Computed values

formula	space group	case	theory	result
SiCO4	Cmmm, No. 65	at 3 GPa	PBE+D3(BJ)	maximum first-shell Si–neighbour separation r_max 1.671 Å; (V − V0)/V0 -3.946 %
SnSiO4	C2, No. 5	+3% biaxial strain in the (100) plane	DFT-PBE	maximum first-shell Si–neighbour separation r_max 1.642 Å; lattice strain Δd/d0 of the (100) planes -0.414 %
Si7C4Ge3	Cm, No. 8	+1.5% uniaxial strain along [001]	DFT-PBE	maximum first-shell Si–neighbour separation r_max 2.032 Å; average lateral strain -0.509 %
Ta2NbSi6	C222, No. 21	-1% biaxial strain in the (001) plane	DFT (r2SCAN)	maximum first-shell Si–neighbour separation r_max 2.810 Å; lattice strain Δd/d0 of the (001) planes 0.354 %
ZrTiSi4	Pmmn	+3% biaxial strain in the (010) plane	DFT (r2SCAN)	maximum first-shell Si–neighbour separation r_max 2.887 Å; lattice strain Δd/d0 of the (010) planes -1.437 %
Mg2GeSiN4	P21, No. 4	-1% biaxial strain in the (010) plane	DFT-PBEsol	maximum first-shell Si–neighbour separation r_max 1.760 Å; lattice strain Δd/d0 of the (010) planes 0.636 %
FeB-type titanium monosilicide	Pnma, No. 62	-1% uniaxial strain along [010]	DFT (LDA)	maximum first-shell Si–neighbour separation r_max 2.735 Å; average lateral strain 0.304 %
orthorhombic MgSiN2	Pna21	-1% biaxial strain in the (100) plane	DFT-PBEsol	maximum first-shell Si–neighbour separation r_max 1.762 Å; lattice strain Δd/d0 of the (100) planes 0.742 %